With r2SCAN, we obtain for the (011) surface of TiAsTe (space group Immm) (ending in Te over As) a Δz of surface Te (positive away from the slab center) of 0.37 Å.

Calculations on the NbRuO₄ (110) surface (space group I4₁md, #109) (outermost layer 2 O, subsurface RuNb) with r2SCAN yield a Δz of surface O (positive away from the slab center) of 0.06 Å.

Calculations on the HfGe₂O₆ (100) surface (space group C2/c, #15) (outermost layer O, subsurface Ge, O and O) with r2SCAN yield a Δz of surface O (positive away from the slab center) of 0.05 Å.

Calculations on the ScLaTeO₆ (101̄0) surface (space group P3̄1c, #163) (outermost layer Sc (out of ScTe), subsurface 2 O, 2 O, Te (out of ScTe) and 2 O) with r2SCAN yield a Δz of surface Sc (positive away from the slab center) of -0.25 Å.

With r2SCAN, we obtain for the rhombohedral B₁₃C₂ (101̄1) surface (outermost layer half a plane of B, subsurface C) a Δz of surface B (positive away from the slab center) of -0.18 Å.

Calculations on the (001) surface of Ba2CaWN4 (space group Fddd) (ending in Ba over Ca) with r2SCAN yield a Δz of surface Ba (positive away from the slab center) of -0.40 Å.

Calculations on the Ni₄ZnO₅ (010) surface (space group C2/m, #12) (outermost layer Ni4ZnO5, subsurface Ni4ZnO5) with r²SCAN+U yield a Δz of surface O (positive away from the slab center) of -0.07 Å, a Δz of surface Ni (positive away from the slab center) of -0.11 Å and a Δz of surface Zn (positive away from the slab center) of -0.09 Å.

With r2SCAN, we obtain for the Al₂Sr₃Si₂ (001) surface (space group Immm, #71) (outermost layer Sr, subsurface Si) a Δz of surface Sr (positive away from the slab center) of -0.01 Å.

Calculations on the Al₅C₃N (101̄2) surface (space group P6₃/mmc, #194) (outermost layer half a plane of Al, subsurface Al, half a plane of N, C, half a plane of Al and Al) with r2SCAN yield a Δz of surface Al (positive away from the slab center) of -0.28 Å.

With r2SCAN, we obtain for the B2 RhHo (100) surface (outermost layer half a plane of Rh, subsurface Ho) a Δz of surface Rh (positive away from the slab center) of -0.48 Å.

With r2SCAN, we obtain for the (111̄) face of potassium lithium yttrium fluoride (KLiYF₅) (space group P2₁/c, #14) (outermost layer 2 F, subsurface K) a Δz of surface F (positive away from the slab center) of 0.01 Å.

With r2SCAN, we obtain for the Zn₄Ca₂Sr (101) surface (space group Immm, #71) (outermost layer half a plane of Sr, subsurface Ca) a Δz of surface Sr (positive away from the slab center) of -0.09 Å.

With r2SCAN, we obtain for the Ir₃Mo₂B₅ (010) surface (space group Imm2, #44) (outermost layer half a plane of IrB, subsurface Ir) a Δz of surface Ir (positive away from the slab center) of -0.14 Å and a Δz of surface B (positive away from the slab center) of -0.33 Å.

Calculations on the BiAg₃Y₂S₆ (201̄) surface (space group C2/m, #12) (outermost layer half a plane of Ag, subsurface Ag and 3 S) with r2SCAN yield a Δz of surface Ag (positive away from the slab center) of -0.60 Å.

Calculations on the double perovskite PtMgLa₂O₆ (111) surface (outermost layer O, subsurface 3 O) with r2SCAN yield a Δz of surface O (positive away from the slab center) of -0.19 Å.

Calculations on the (0001) surface of BaCuP (space group P63/mmc) (ending in half a plane of Ba over CuP) with r2SCAN yield a Δz of surface Ba (positive away from the slab center) of -0.36 Å.

With r²SCAN+rVV10, we obtain for the La₅P₄Se (010) surface (space group Immm, #71) (outermost layer La₅P₄Se, subsurface La₅P₄Se) a Δz of surface La (positive away from the slab center) of -0.10 Å, a Δz of surface P (positive away from the slab center) of -0.04 Å and a Δz of surface Se (positive away from the slab center) of 0.15 Å.

Calculations on the RhNi₂Te₆ (101̄2) surface (space group P3̄1m, #162) (outermost layer half a plane of Te, subsurface half a plane of Te, Ni, half a plane of Te and Rh) with r²SCAN+rVV10 yield a Δz of surface Te (positive away from the slab center) of -0.35 Å.

With r2SCAN, we obtain for the ThCr2Si2-type Rh₂BaAs₂ (101) surface (space group I4/mmm, #139) (outermost layer As, subsurface Rh) a Δz of surface As (positive away from the slab center) of 0.04 Å.

With r²SCAN+rVV10, we obtain for the (001) surface of AgOCN (space group P21/m) (ending in O over C and N) a Δz of surface O (positive away from the slab center) of -0.05 Å.

With r2SCAN, we obtain for the GaIn₂Sc₃ (100) surface (space group P4/mmm, #123) (outermost layer half a plane of In₂Ga, subsurface 3 Sc) a Δz of surface In (positive away from the slab center) of -0.04 Å and a Δz of surface Ga (positive away from the slab center) of -0.24 Å.

Calculations on the (201) surface of HfTi3N4 (space group Cmmm) (ending in HfTi3N4 over HfTi3N4) with r2SCAN yield a Δz of surface N (positive away from the slab center) of 0.05 Å, a Δz of surface Ti (positive away from the slab center) of -0.15 Å and a Δz of surface Hf (positive away from the slab center) of -0.03 Å.

With r²SCAN+rVV10, we obtain for the Bi₆LaCa (112) surface (space group P4/mmm, #123) (outermost layer Bi6LaCa, subsurface Bi6LaCa) a Δz of surface Bi (positive away from the slab center) of 0.01 Å, a Δz of surface Ca (positive away from the slab center) of -0.13 Å and a Δz of surface La (positive away from the slab center) of -0.32 Å.

With r2SCAN, we obtain for the Ga₂Ru₃Hf (101̄0) surface (space group P3̄m1, #164) (outermost layer half a plane of HfRu, subsurface RuGa) a Δz of surface Hf (positive away from the slab center) of -0.14 Å and a Δz of surface Ru (positive away from the slab center) of -0.33 Å.

With r2SCAN, we obtain for the (010) surface of Ba3Pt2O7 (space group Cc) (ending in 3 O over Ba3Pt3O2) a Δz of surface O (positive away from the slab center) of -0.17 Å.

Calculations on the (101) face of rammelsbergite (nickel diarsenide) (space group Pnnm, #58) (outermost layer As, subsurface Ni) with r2SCAN yield a Δz of surface As (positive away from the slab center) of -0.18 Å.

Calculations on the (10-1) surface of Ca6Se5S (space group C2/m) (ending in Ca6Se5S over Ca6Se5S) with r²SCAN+rVV10 yield a Δz of surface Ca (positive away from the slab center) of -0.08 Å, a Δz of surface Se (positive away from the slab center) of 0.06 Å and a Δz of surface S (positive away from the slab center) of -0.05 Å.

With r2SCAN, we obtain for the Cr3Si-type AlMo₃ (100) surface (outermost layer half a plane of Mo, subsurface Mo₂Al) a Δz of surface Mo (positive away from the slab center) of -0.17 Å.

Calculations on the SnFeF₆ (110) surface (space group P1̄, #2) (outermost layer F, subsurface 2 F) with r²SCAN+U yield a Δz of surface F (positive away from the slab center) of 0.01 Å.

With r2SCAN, we obtain for the (100) surface of YTi4N6 (space group Cmcm) (ending in YTi4N6 over YTi4N6) a Δz of surface Y (positive away from the slab center) of 0.10 Å and a Δz of surface Ti (positive away from the slab center) of -0.24 Å.

Calculations on the ordered Hf₀.₂₅Zr₀.₇₅N (101̄1) surface (space group R3̄m, #166) (outermost layer half a plane of Zr, subsurface N, Zr, N and Hf) with r2SCAN yield a Δz of surface Zr (positive away from the slab center) of -0.22 Å.

With r2SCAN, we obtain for the Pt₂BaSi₂ (110) surface (space group C2/c, #15) (outermost layer Ba, subsurface Si) a Δz of surface Ba (positive away from the slab center) of -0.10 Å.